First-principles data

Compound; Symmetry; Case; Method; Result
ScTeCl; -; sheet, -1% uniaxial strain along a shortest lattice vector; DFT-LDA; directional harmonic mean hole mass ⟨1/mh*⟩⁻¹ 1.514 m0
Ti4TeS3; P-6m2; -; r2SCAN meta-GGA; atomic volume 16 Å3/atom